First-principles data

Within BEEF-vdW, Pb<sub>Ga</sub> in Ga<sub>3</sub>Pd<sub>4</sub>Ge (No. 146) (sublattice concentration 1/12) (remark: doubtful: it includes the strain energy of another functional's geometry) is found to have an energy of substitution of 1.50 eV.